At the HSE06@PBE level, ordered GaSe0.5S0.5 (P3m1) shows a computed smallest direct gap of 1.750 eV.